reaction of H₂O with GaCl₂(NH₂)(H₂O) in water to give NH₃ and GaCl₂(OH)(H₂O), 1 mol dm⁻³ in pure water, undissociated forms, no explicit solvent / PBE0-D3(BJ)/SMD//B3LYP-D4 (remark: checked against only a few measurements) / Gibbs energy of reaction at 25 °C 53.3 kJ/mol
hydroxylated rutile SnO2(110), with 4.7 terminal OH and 4.7 bridging OH per nm², after replacing 4.7 OH per nm² by F, 1.29 nm² supercell / r2SCAN+rVV10 (remark: sensitive to the slab's thickness) / highest occupied level of the slab's upper half (relative to vacuum) -8.79 eV / lowest unoccupied level of the slab's upper half (relative to vacuum) -6.36 eV
OH-terminated 4H-SiC(0001) (one OH per surface Si atom), reaction O-H* + Ru(tmm)(CO)3 → O-Ru(CO)3(tmm·H)* (Ru(tmm)(CO)3 = tricarbonyl(trimethylenemethane)ruthenium), 0.98 nm² periodic slab, gas held at 10 Pa / transition-state theory on rev-vdW-DF2//r2SCAN+rVV10 (remark: this method missed its lab check on sticking probabilities; on the hexagonally stacked one of this polytype's two terraces; the product can fall back, so it assumes a further step that takes 1 s; with estimated vibrations) / log10 of the net rate per site in s⁻¹, ignoring competing reactions (150 °C) -22.8 / log10 of the net rate per site in s⁻¹, ignoring competing reactions (250 °C) -20.9 / log10 of the net rate per site in s⁻¹, ignoring competing reactions (350 °C) -19.6 / log10 of the net rate per site in s⁻¹, ignoring competing reactions (450 °C) -18.6
the reaction SiClF2* → SiClF* + F* on Si-terminated C54-TiSi2(111) / rev-vdW-DF2 (remark: this method missed its lab check) / activation barrier from the adsorbed reactant 0.44 eV